Calculated properties

P_In in cubic InP (No. 216) (charge 0, C3v symmetry, local vibrational mode: the 6th highest of 6, in a phonon gap) was studied in r²SCAN, where its fraction of the mode's kinetic energy localized on the defect's P atom equals 0.75, its mode kinetic energy fraction on the largest contributor of the 3 P neighbors 2.26 Å from the defect's P equals 0.04, its 2nd largest fractional contribution to the kinetic energy of the mode among the 3 phosphorus atoms 2.26 Å from the defect's phosphorus atom equals 0.04, its weight in the mode's kinetic energy distribution (KED) of a single P at 2.26 Å from the defect P, 3rd highest of 3 such atoms equals 0.03 and its vibration angle of the defect's P atom from a ⟨111⟩ direction equals 1 degrees.

P_Si-H_i in tetragonal ZrSiO4 (No. 141) (charge 0, Cs symmetry, local vibrational mode: the 2nd highest of 5, a bend or wag of H across its bond to P) was studied in r²SCAN, where its fraction of the mode's kinetic energy localized on the defect's H atom equals 0.94, its fraction of the mode's kinetic energy on one O atom 1.63 Å from the defect P atom equals 0.03 and its tilt of the defect H atom's oscillation direction away from the c-axis equals 29 degrees.

Si on Y's site in cubic Y2O3 (Ia-3) (charge +2, C1 but nearly C2 symmetry, local vibrational mode: the highest of 4, mainly a stretch of O-Si) was studied in r²SCAN, where its KE(O)/KE(mode) for O at 1.68 Å from defect Si (higher ratio of 2 such atoms) equals 0.46, its fraction of the mode's kinetic energy localized on the defect's Si atom equals 0.41, its proportion of the vibrational mode's kinetic energy carried by an O neighbour 1.68 Å away from the Si of the defect (lesser share of 2 such neighbours) equals 0.07 and its vibration angle of the defect's Si atom from a ⟨110⟩ direction equals 16 degrees.

Mg_Ga-S_O in β-Ga2O3 (charge +3, at a 6-fold site of Ga and a 3-fold site of O, C1 symmetry, local vibrational mode: the 2nd highest of 2, mainly a stretch of O-S) was studied in r²SCAN (remark: may lie within the host's longitudinal optical band), where its KE(O)/KE(mode) for O at 1.60 Å from defect S (higher ratio of 2 such atoms) equals 0.47, its fraction of the mode's kinetic energy localized on the defect's S atom equals 0.30 and its proportion of the vibrational mode's kinetic energy carried by an O neighbour 1.60 Å away from the S of the defect (lesser share of 2 such neighbours) equals 0.03.

As on Ga's site next to B on Ga's site in zinc-blende GaAs (F-43m) (charge +1, Cs symmetry, local vibrational mode: the 2nd highest of 3) was studied in r²SCAN, where its fraction of the mode's kinetic energy localized on the defect's B atom equals 0.93, its KE(As)/KE(mode) for As at 2.17 Å from defect B (higher ratio of 2 such atoms) equals 0.03, its proportion of the vibrational mode's kinetic energy carried by an As neighbour 2.17 Å away from the B of the defect (lesser share of 2 such neighbours) equals 0.02 and its vibration angle of the defect's B atom from a ⟨110⟩ direction equals 1 degrees.

B_Ge-O_i in zincblende Si0.5Ge0.5 (an ordered alloy, charge -1, Cs symmetry, local vibrational mode: the 3rd highest of 11, an asymmetric Si-B-Si stretch) was studied in r²SCAN, where its fraction of the mode's kinetic energy localized on the defect's B atom equals 0.80, its squared amplitude of the normalised mass-weighted eigenvector on a Si atom 2.10 Å from the defect B, larger of 2 such values equals 0.10, its squared amplitude of the normalised mass-weighted eigenvector on a Si atom 2.10 Å from the defect B, smaller of 2 such values equals 0.08 and its vibration angle of the defect's B atom from a ⟨110⟩ direction equals 4 degrees.

Within r²SCAN, F_O-N_O in hexagonal La2O3 (charge -2, at a 6-fold site of O and a 4-fold site of O, C1 symmetry, local vibrational mode: the only one) (remark: may lie within the host's longitudinal optical band) is found to have a fraction of the mode's kinetic energy localized on the defect's N atom of 0.69, a kinetic energy fraction of the mode localized on an O atom near the defect of 0.07, a fraction of the mode's kinetic energy on one O atom 3.08 Å from the defect F atom of 0.06 and a tilt of the defect N atom's oscillation direction away from the c-axis of 85 degrees.

Within r²SCAN, O on P's site next to a vacancy of Ga in zinc-blende GaP (F-43m) (charge -2, C3v symmetry, local vibrational mode: the 2nd highest of 2, in a phonon gap) (remark: the cell may be too small) is found to have a fraction of the mode's kinetic energy localized on the defect's O atom of 0.59, a fraction of the mode's kinetic energy on a Ga atom 2.00 Å from the defect's O atom (largest fraction among 3 such atoms) of 0.04, a mode KE fraction on one Ga at 2.00 Å from defect O (2nd highest of 3 values) of 0.04, a squared amplitude of the normalised mass-weighted eigenvector on a Ga atom 2.00 Å from the defect O, 3rd largest of 3 such values of 0.04 and a vibration angle of the defect's O atom from a ⟨111⟩ direction of 0 degrees.